First-principles data

With r2SCAN, we obtain for Sc2TiPd in #123 (on the lattice of Sc2ZrPd) a Hill shear modulus of 33.24 GPa, a modulus of elasticity (Hill average) of 85.63 GPa, an elastic constant C11 of 126.8 GPa, an elastic constant C12 of 40.51 GPa, an elastic constant C13 of 51.77 GPa and an elastic constant C33 of 77.06 GPa.
Calculations on TiV5C4 in P4/m with SevenNet-l3i5 (machine-learned potential) yield a Hill shear modulus of 44.33 GPa, a modulus of elasticity (Hill average) of 124.2 GPa, an elastic constant C11 of 301.7 GPa, an elastic constant C12 of 203.7 GPa, an elastic constant C13 of 124.6 GPa and an elastic constant C33 of 362.1 GPa.
Calculations on SmCoSn in #129 with PET-OMat-S (machine-learned potential) yield a Hill shear modulus of 33.57 GPa, a modulus of elasticity (Hill average) of 86.62 GPa, an elastic constant C11 of 133.2 GPa, an elastic constant C12 of 48.15 GPa, an elastic constant C13 of 35.82 GPa and an elastic constant C33 of 116.2 GPa.
With SevenNet-0 (machine-learned potential), we obtain for AgAsSe in #11 (remark: doubtful: it relaxed to a cell whose proportions differ from the given one's by over 8%) a Hill shear modulus of 11.04 GPa, a modulus of elasticity (Hill average) of 30.66 GPa, a Hill-averaged Poisson ratio of 0.388, a longitudinal wave velocity of the polycrystalline aggregate of 3.069 km s⁻¹, an aggregate shear-wave velocity VS of 1.311 km s⁻¹ and a Debye temperature ΘD from the average sound velocity of 156.1 K.
With PBEsol, we obtain for Sr2MgPb3 in Cm a Hill shear modulus of 14.18 GPa, a modulus of elasticity (Hill average) of 37.21 GPa, a Hill-averaged Poisson ratio of 0.312, a longitudinal wave velocity of the polycrystalline aggregate of 2.684 km s⁻¹, an aggregate shear-wave velocity VS of 1.403 km s⁻¹ and a Debye temperature ΘD from the average sound velocity of 147.9 K.
With GFN1-xTB (tight binding), we obtain for In2Ga3As5 in Cm a Hill shear modulus of 23.95 GPa, a modulus of elasticity (Hill average) of 63.43 GPa, a Hill-averaged Poisson ratio of 0.324, a Vickers hardness HV from an empirical formula of 3.617 GPa, a longitudinal wave velocity of the polycrystalline aggregate of 4.093 km s⁻¹ and an aggregate shear-wave velocity VS of 2.089 km s⁻¹.
Calculations on Mg5ZnSe3Te3 in #156 with PET-MAD-S 1.6 (machine-learned potential) yield a Hill shear modulus of 14.60 GPa, a modulus of elasticity (Hill average) of 39.31 GPa, an elastic constant C11 of 66.14 GPa, an elastic constant C12 of 33.28 GPa, an elastic constant C13 of 28.30 GPa and an elastic constant C33 of 72.39 GPa.
Calculations on Zr6RuGa2 in #189 with SevenNet-l3i5 (machine-learned potential) yield a Hill shear modulus of 21.18 GPa, a modulus of elasticity (Hill average) of 59.38 GPa, an elastic constant C11 of 155.7 GPa, an elastic constant C12 of 108.0 GPa, an elastic constant C13 of 87.81 GPa and an elastic constant C33 of 94.64 GPa.
Calculations on FeNi7B4 in #35 with PET-OMat-S (machine-learned potential) yield a Hill shear modulus of 95.19 GPa, a modulus of elasticity (Hill average) of 253.3 GPa, a Hill-averaged Poisson ratio of 0.330, a longitudinal wave velocity of the polycrystalline aggregate of 6.831 km s⁻¹, an aggregate shear-wave velocity VS of 3.439 km s⁻¹ and a Debye temperature ΘD from the average sound velocity of 556.8 K.
With SevenNet-l3i5 (machine-learned potential), we obtain for La2HfSn2 in Immm a Hill shear modulus of 24.31 GPa, a modulus of elasticity (Hill average) of 63.47 GPa, a Hill-averaged Poisson ratio of 0.306, a longitudinal wave velocity of the polycrystalline aggregate of 3.394 km s⁻¹, an aggregate shear-wave velocity VS of 1.795 km s⁻¹ and a Debye temperature ΘD from the average sound velocity of 191.1 K.
With PET-OMat-S (machine-learned potential), we obtain for BaSrPd2Rh4In8 in #10 a Hill shear modulus of 26.66 GPa, a modulus of elasticity (Hill average) of 69.67 GPa, a Hill-averaged Poisson ratio of 0.307, a longitudinal wave velocity of the polycrystalline aggregate of 3.452 km s⁻¹, an aggregate shear-wave velocity VS of 1.823 km s⁻¹ and a Debye temperature ΘD from the average sound velocity of 213.7 K.
Calculations on Ta2W3Al2 in #166 with PET-OMat-S (machine-learned potential) yield a Hill shear modulus of 44.52 GPa, a modulus of elasticity (Hill average) of 124.2 GPa, an elastic constant C11 of 312.2 GPa, an elastic constant C12 of 166.7 GPa, an elastic constant C13 of 103.0 GPa and an elastic constant C33 of 407.9 GPa.
Calculations on Cu3Li in #221 with SevenNet-0 (machine-learned potential) yield a Hill shear modulus of 42.41 GPa, a modulus of elasticity (Hill average) of 114.2 GPa, an elastic constant C11 of 157.0 GPa, an elastic constant C12 of 107.6 GPa, an elastic constant C44 of 60.89 GPa and a Hill-averaged Poisson ratio of 0.347.
Calculations on Ag2HgSiSSe3 in Cm with MACE-MPA-0 (machine-learned potential) yield a Hill shear modulus of 8.13 GPa, a modulus of elasticity (Hill average) of 22.65 GPa, a Hill-averaged Poisson ratio of 0.394, a longitudinal wave velocity of the polycrystalline aggregate of 2.855 km s⁻¹, an aggregate shear-wave velocity VS of 1.195 km s⁻¹ and a Debye temperature ΘD from the average sound velocity of 135.8 K.
With PET-MAD-S 1.6 (machine-learned potential), we obtain for CsAg2CdF5 in #71 a Hill shear modulus of 13.20 GPa, a modulus of elasticity (Hill average) of 36.78 GPa, a Hill-averaged Poisson ratio of 0.393, a longitudinal wave velocity of the polycrystalline aggregate of 3.573 km s⁻¹, an aggregate shear-wave velocity VS of 1.498 km s⁻¹ and a Debye temperature ΘD from the average sound velocity of 194.5 K.
With MACE-MPA-0 (machine-learned potential), we obtain for Zr3V2C3N2 in #139 a Hill shear modulus of 129.7 GPa, a modulus of elasticity (Hill average) of 322.3 GPa, an elastic constant C11 of 473.5 GPa, an elastic constant C12 of 177.8 GPa, an elastic constant C13 of 94.49 GPa and an elastic constant C33 of 285.2 GPa.